3-layer stack of InSe in AbbA CaaC AbbA stacking, sites lettered from the bottom, anions in capitals
functional: HSE06-D3(BJ) on r2SCAN+rVV10 geometries
remark: not checked against measurements
electrostatic potential step (vacuum above minus below): 0.0 mV
out-of-plane 2D polarization (positive upward): 0.000 pC/m

a parallel bilayer of WSe2 in AbA BcB stacking, at +1% biaxial strain, sites lettered from the bottom, anions in capitals
functional: HSE06-D3(BJ) on r2SCAN+rVV10 geometries
remark: not checked against measurements
electrostatic potential step (vacuum above minus below): -47.4 mV

antiparallel bilayer PtS₂ with AbC AcB stacking, at +2% biaxial strain, sites lettered from the bottom, anions in capitals
functional: rev-vdW-DF2
remark: not checked against measurements
electrostatic potential step (vacuum above minus below): 105.1 mV
interlayer shear mode of rigid layers: 20.7 cm-1
interlayer breathing mode of rigid layers: 31.9 cm-1
mean electrostatic potential at the upper layer's atoms minus the lower's: 96.9 mV

antiparallel bilayer of PtS2 on GaS midway between AbbA BaC and AbbA CbA stacking, sites lettered from the bottom, anions in capitals, strained to a common lattice
functional: HSE06-D3(BJ) on r2SCAN+rVV10 geometries
remark: not checked against measurements
electrostatic potential step (vacuum above minus below): -82.0 mV

a bilayer of MoSSe (Se-Mo-S from the bottom) on MoSe2 in AbA BcB stacking, sites lettered from the bottom, anions in capitals, strained to a common lattice
functional: optB86b-vdW
remark: not checked against measurements
electrostatic potential step (vacuum above minus below): -789.0 mV
interlayer shear mode of rigid layers: 17.9 cm-1
interlayer breathing mode of rigid layers: 30.3 cm-1

stack of MoS2, MoS2 and WS2 (bottom to top) in AbA CaC BcB stacking, sites lettered from the bottom, anions in capitals, strained to a common lattice
functional: HSE06-D3(BJ) on r2SCAN+rVV10 geometries
remark: not checked against measurements
electrostatic potential step (vacuum above minus below): 124.0 mV
out-of-plane 2D polarization (positive upward): 1.098 pC/m

an antiparallel bilayer of SnSe2 in AbC AcB stacking, under a vertical pressure of 1 GPa, sites lettered from the bottom, anions in capitals
functional: optB86b-vdW
remark: not checked against measurements
electrostatic potential step (vacuum above minus below): 37.4 mV
interlayer shear mode of rigid layers: 22.2 cm-1
interlayer breathing mode of rigid layers: 33.6 cm-1
mean electrostatic potential at the upper layer's atoms minus the lower's: 42.9 mV

a bilayer of α-In2Se3 (fourfold side down) on α-In2Se3 (fourfold side up) in AcBbA BcCaB stacking, at -1% biaxial strain, sites lettered from the bottom, anions in capitals
functional: HSE06-D3(BJ) on r2SCAN+rVV10 geometries
remark: not checked against measurements; a layer's own planes slip at some shifts, so it may keep its form only by symmetry
electrostatic potential step (vacuum above minus below): -2.4 mV